Computed values

## N/Ir(111) (EtCp precoverage 1.9 nm⁻²), supercell area of 1.61 nm²
rev-vdW-DF2 results
nearest surface Ir distance from adsorbate N: 1.96 Å